First-principles data

Formula	Space group	Functional	Remark	Formation energy referenced to the P21/m phases of TeOSe and TeOS [meV per atom]
O2 S1 Se1 Te2	Pm	DFT-LDA	doubtful: the cell and its end members may not have kept one structure	2.516